{"compound": "Co2Mn3O8", "space_group": "Pmn21", "system": "at 600 K", "method": "r²SCAN+U", "v_median of heat carriers along the axis of smallest κ [km s⁻¹]": 3.0, "median lifetime of heat-carrying phonons along the direction of lowest thermal conductivity [ps]": 10}
{"compound": "BaAl₂Te₄", "space_group": "#125", "system": "temp. 300 K", "method": "r²SCAN+rVV10", "median v_g (heat carriers, highest-κ direction) [km s⁻¹]": 1.3, "median lifetime of heat-carrying phonons along the direction of highest thermal conductivity [ps]": 15}
{"compound": "Fe2TaTe3", "space_group": "P21/m", "system": "at 600 K", "method": "r²SCAN+rVV10", "v_median of heat carriers along the axis of smallest κ [km s⁻¹]": 1.0, "median lifetime of heat-carrying phonons along the direction of lowest thermal conductivity [ps]": 32}
{"compound": "SrCaZnSbP", "space_group": "#36", "system": "temp. 300 K", "method": "r²SCAN+rVV10", "v_median of heat carriers along the axis of smallest κ [km s⁻¹]": 1.9, "median lifetime of heat-carrying phonons along the direction of lowest thermal conductivity [ps]": 18}
{"compound": "PtS₂", "space_group": "#166", "system": "temp. 600 K", "method": "r²SCAN+rVV10", "v_median of heat carriers along the axis of smallest κ [km s⁻¹]": 1.0, "median lifetime of heat-carrying phonons along the direction of lowest thermal conductivity [ps]": 39}
{"compound": "CrBr₃", "space_group": "#148", "system": "temp. 600 K", "method": "r²SCAN+U+rVV10", "v_median of heat carriers along the axis of smallest κ [km s⁻¹]": 1.2, "median lifetime of heat-carrying phonons along the direction of lowest thermal conductivity [ps]": 10}
{"compound": "distorted inverse spinel LiCuVO₄", "system": "temp. 300 K", "method": "r²SCAN", "median v_g (heat carriers, highest-κ direction) [km s⁻¹]": 2.9, "median lifetime of heat-carrying phonons along the direction of highest thermal conductivity [ps]": 3.4}
{"compound": "CuCo3(PO4)4", "space_group": "Pm", "system": "at 300 K", "method": "r²SCAN+U", "v_median of heat carriers along the axis of smallest κ [km s⁻¹]": 1.8, "median lifetime of heat-carrying phonons along the direction of lowest thermal conductivity [ps]": 5.0}
{"compound": "AuAsO2", "space_group": "C2", "system": "at 600 K", "method": "r²SCAN+rVV10", "v_median of heat carriers along the axis of smallest κ [km s⁻¹]": 1.0, "median lifetime of heat-carrying phonons along the direction of lowest thermal conductivity [ps]": 4.7}
{"compound": "ZnIn₂O₄", "space_group": "#62", "system": "temp. 600 K", "method": "r²SCAN", "median v_g (heat carriers, highest-κ direction) [km s⁻¹]": 2.0, "median lifetime of heat-carrying phonons along the direction of highest thermal conductivity [ps]": 3.6}
{"compound": "Mn2SnS6", "space_group": "C2/m", "system": "at 300 K", "method": "r²SCAN+rVV10", "median v_g (heat carriers, highest-κ direction) [km s⁻¹]": 2.5, "median lifetime of heat-carrying phonons along the direction of highest thermal conductivity [ps]": 14}
{"compound": "Mn₃PS₈", "space_group": "#166", "system": "temp. 300 K", "method": "r²SCAN+rVV10", "v_median of heat carriers along the axis of smallest κ [km s⁻¹]": 1.7, "median lifetime of heat-carrying phonons along the direction of lowest thermal conductivity [ps]": 56}